{"compound": "Pb1 Se2 Te2 Zn3", "space_group": "Amm2", "method": "BLYP", "hole effective mass (harmonic mean over directions) [mₑ]": 0.613}
{"compound": "C4 Hf1 Si3", "space_group": "P-4m2", "method": "GLLB-SC", "remark": "doubtful", "hole effective mass (harmonic mean over directions) [mₑ]": 0.735}